Calculated properties

formula	case	functional	remark	height of the mobile cation above the layer's middle [Å]
two-dimensional CuInP2S6 monolayer of the CuInP2S6 type	at +2% biaxial strain, relaxed from a polar start, dipole pointing up	PBEsol	the same calculation in r2SCAN+rVV10 missed its lab check	1.360